Computed values

| formula | symmetry | method | DOS within ~0.2 eV of E_F [states/eV per atom] |
|---|---|---|---|
| hexagonal beryllium | P6_3/mmc | DFT (PBE) | 0.058 |